DFT results

| Crystal | Symmetry | Case | Theory | net spin magnetic moment per cell [μB] | Maximum atom-resolved spin moment [μB] |
|---|---|---|---|---|---|
| BaZnP2O7 (barium zinc pyrophosphate) | P-1 | Rb-for-Ba substitution (RbBa), substitution level 1/4 | BLYP+D3 | 0.993 | 0.091 |